crystal, symmetry, theory, result
BaNi2InSn, P4/nmm, r²SCAN, barium electric field gradient (V_zz) 1.40 ×10²¹ V/m²; Ba quadrupolar asymmetry parameter η_Q 0.00; magnitude of e²qQ/h at the Ba site 7.99 MHz; highest NQR transition frequency for Ba 4.00 MHz; indium electric field gradient (V_zz) -1.57 ×10²¹ V/m²; In quadrupolar asymmetry parameter η_Q 0.00
BaAu3As, I4mm, r²SCAN, barium electric field gradient (V_zz) -2.00 ×10²¹ V/m²; Ba quadrupolar asymmetry parameter η_Q 0.00; magnitude of e²qQ/h at the Ba site 11.4 MHz; highest NQR transition frequency for Ba 5.71 MHz; arsenic electric field gradient (V_zz) 7.35 ×10²¹ V/m²; As quadrupolar asymmetry parameter η_Q 0.00
ScZrGa, I4mm, r²SCAN, scandium electric field gradient (V_zz) -0.85 ×10²¹ V/m²; Sc quadrupolar asymmetry parameter η_Q 0.00; magnitude of e²qQ/h at the Sc site 4.50 MHz; highest NQR transition frequency for Sc 0.965 MHz; zirconium electric field gradient (V_zz) 2.11 ×10²¹ V/m²; Zr quadrupolar asymmetry parameter η_Q 0.00
langasite-type catangasite, -, r²SCAN, silicon electric field gradient (V_zz) -2.93 ×10²¹ V/m²; Si quadrupolar asymmetry parameter η_Q 0.00
Sc3MgIn, Cmcm, r²SCAN, magnesium electric field gradient (V_zz) -0.56 ×10²¹ V/m²; Mg quadrupolar asymmetry parameter η_Q 0.03; magnitude of e²qQ/h at the Mg site 2.69 MHz; highest NQR transition frequency for Mg 0.808 MHz; indium electric field gradient (V_zz) 0.95 ×10²¹ V/m²; In quadrupolar asymmetry parameter η_Q 0.14
C9H9NO3, P-1, r2SCAN+rVV10, nitrogen electric field gradient (V_zz) -2.47 ×10²¹ V/m²; N quadrupolar asymmetry parameter η_Q 0.44; magnitude of e²qQ/h at the N site 1.22 MHz; highest NQR transition frequency for N 1.05 MHz
BaAg2GeAs, I4mm, r²SCAN, barium electric field gradient (V_zz) 2.08 ×10²¹ V/m²; Ba quadrupolar asymmetry parameter η_Q 0.00; magnitude of e²qQ/h at the Ba site 11.9 MHz; highest NQR transition frequency for Ba 5.95 MHz; silver electric field gradient (V_zz) 1.80 ×10²¹ V/m²; Ag quadrupolar asymmetry parameter η_Q 0.10
Zr4InC2As, P-6m2, r²SCAN, arsenic electric field gradient (V_zz) -4.91 ×10²¹ V/m²; As quadrupolar asymmetry parameter η_Q 0.00; magnitude of e²qQ/h at the As site 36.9 MHz; highest NQR transition frequency for As 18.5 MHz
Cr2FeIr8, C2/m, r²SCAN, chromium electric field gradient (V_zz) -0.95 ×10²¹ V/m²; Cr quadrupolar asymmetry parameter η_Q 0.27; magnitude of e²qQ/h at the Cr site 3.46 MHz; highest NQR transition frequency for Cr 1.75 MHz; iron electric field gradient (V_zz) -1.07 ×10²¹ V/m²; Fe quadrupolar asymmetry parameter η_Q 0.40
La2Ru2CP2, C2/m, r²SCAN, lanthanum electric field gradient (V_zz) 7.43 ×10²¹ V/m²; La quadrupolar asymmetry parameter η_Q 0.45; magnitude of e²qQ/h at the La site 37.0 MHz; highest NQR transition frequency for La 7.76 MHz; ruthenium electric field gradient (V_zz) -2.49 ×10²¹ V/m²; Ru quadrupolar asymmetry parameter η_Q 0.33
C12H12Br2CdN2, C2/c, r2SCAN+rVV10, nitrogen electric field gradient (V_zz) -7.57 ×10²¹ V/m²; N quadrupolar asymmetry parameter η_Q 0.16; magnitude of e²qQ/h at the N site 3.74 MHz; highest NQR transition frequency for N 2.96 MHz; cadmium electric field gradient (V_zz) 9.53 ×10²¹ V/m²; Cd quadrupolar asymmetry parameter η_Q 0.43
CaRh, Cmcm, r²SCAN, calcium electric field gradient (V_zz) 1.52 ×10²¹ V/m²; Ca quadrupolar asymmetry parameter η_Q 0.89; magnitude of e²qQ/h at the Ca site 1.50 MHz; highest NQR transition frequency for Ca 0.294 MHz
Ag2InGa2, P63/mmc, r²SCAN, gallium electric field gradient (V_zz) -3.01 ×10²¹ V/m²; Ga quadrupolar asymmetry parameter η_Q 0.00; magnitude of e²qQ/h at the Ga site 12.4 MHz; highest NQR transition frequency for Ga 6.22 MHz
MgNiSi3, Cmmm, r²SCAN, magnesium electric field gradient (V_zz) 0.67 ×10²¹ V/m²; Mg quadrupolar asymmetry parameter η_Q 0.11; magnitude of e²qQ/h at the Mg site 3.24 MHz; highest NQR transition frequency for Mg 0.968 MHz; nickel electric field gradient (V_zz) -2.60 ×10²¹ V/m²; Ni quadrupolar asymmetry parameter η_Q 0.04
VFe4Sn, F-43m, r²SCAN, vanadium electric field gradient (V_zz) 0.00 ×10²¹ V/m²; iron electric field gradient (V_zz) -11.7 ×10²¹ V/m²; Fe quadrupolar asymmetry parameter η_Q 0.00; tin electric field gradient (V_zz) 0.00 ×10²¹ V/m²
LaNiZnAl, R3m, r²SCAN, lanthanum electric field gradient (V_zz) -8.03 ×10²¹ V/m²; La quadrupolar asymmetry parameter η_Q 0.00; magnitude of e²qQ/h at the La site 40.0 MHz; highest NQR transition frequency for La 8.57 MHz; nickel electric field gradient (V_zz) 7.88 ×10²¹ V/m²; Ni quadrupolar asymmetry parameter η_Q 0.00